Computed values

Formula; Symmetry; Case; Theory; Remark; Result
monoclinic HfO2; P21/c; C on O's site next to Mg on Hf's site, in its lowest form at each charge; DFT-HSE06; "the supercell may bias an open shell's anisotropy; its two charges lie on unlike sites or axes; a charge isn't stable at this strain; not checked against measurements"; "Fermi level above EV at which the stable charge state changes between +1 and 0, for a hydrostatic volume change of +1.5% 3.503 eV; ε(+1/0) − E_VBM at +2% biaxial (001) strain 3.496 eV"
gaseous Ir(MeCp)2; -; name: bis(methylcyclopentadienyl)iridium; binary-encounter-Bethe (BEB) theory on Hartree-Fock orbitals with an ωB97M-V threshold; "not checked against measurements; Hartree-Fock's electronic state may differ from DFT's"; "maximum total EI cross section 34.1 Å²; electron energy at the ionization cross section maximum 72 eV"
gas-phase reaction SnMe3(NHiPr) → SnMe3 + NHiPr; -; -; a collision-limit estimate on PBE0-D3(BJ); not checked against measurements; "upper-limit estimate of log10(k∞ / s⁻¹) at T = 200 °C -11.6; upper-limit estimate of log10(k∞ / s⁻¹) at T = 300 °C -6.1; upper-limit estimate of log10(k∞ / s⁻¹) at T = 400 °C -2.2"
distorted, bare (100) slab of cubic TaN; -; "F atom (bonded to C; one of 6 alike) of intact adsorbed hexafluoroacetylacetone (enol), 0.65 nm⁻² coverage"; PBEsol ΔSCF on r2SCAN+rVV10 geometries; "not checked against measurements; the thin slab distorts; the surface is metastable, as it has a lower form; the slab is probably too thin, so it may be 0.4 eV off"; core-level F 1s binding-energy shift (relative to F bonded to C in gaseous Hhfac, 1.34 Å from its heavy neighbour, after adding the adsorbate-free surface's work function) -2.78 eV
H-passivated 4H-SiC(000-1) surface with bilayer steps; -; reaction SiH3(g) + H* → SiH4(g) (abstraction by a radical) at a surface Si atom at a step's edge, 2.62 nm² surface cell; transition-state theory on ωB97M-V//r2SCAN+rVV10; "r2SCAN+rVV10 missed its lab check on barriers; a barrierless path may exist"; "log10 of the rate in s⁻¹ per unoccupied site for gas-phase reactant at 1 Torr crossing the barrier at 1100 °C 4.4; log10 of the rate in s⁻¹ per unoccupied site for gas-phase reactant at 1 Torr crossing the barrier at 1350 °C 4.5"
[MoOF2(OH)2]- (solvent: water); -; distorted trigonal bipyramidal, doublet; B3LYP-D4/C-PCM with no outer waters; -; "d(Mo–F) 1.962 Å; Mo–O(oxido) bond length 1.692 Å; Mo–OOH distance 1.951 Å"
CH2CH(C)O on Rh(211); -; -; RPBE//rev-vdW-DF2; the same calculation in rev-vdW-DF2 missed its lab check; formation energy w.r.t. CH4(g) + H2O(g) + H2(g) 4.57 eV
polar orthorhombic HfO2 (space group Pca2_1) with 3.12% of the cations replaced by Sc and 1.56% of the anions replaced by H; -; fully relaxed, single Hf31ScO63H SQS; r2SCAN+rVV10; -; "density 10.335 g/cm^3; effective polar phonon wavenumber 317 cm^-1"